DFT results

* bare cubic TaN(100), distorted, intact adsorbed CHF3, coverage 0.65 per nm²: r²SCAN on r²SCAN+rVV10 geometries (remark: the thin slab distorts; the surface is metastable, as it has a lower form) work function with the adsorbate present 3.15 eV
* interstitial H in amorphous In-Ga-Sn oxide (In:Ga:Sn = 1:1:1), Fermi level at the conduction band minimum, against ½H2: DD-PBE0 (remark: a learned potential made the glass; not checked against measurements; some of its traps are shallow in r2SCAN, and may ionise in a larger cell) formation energy standard deviation among defect sites, charge -1 0.40 eV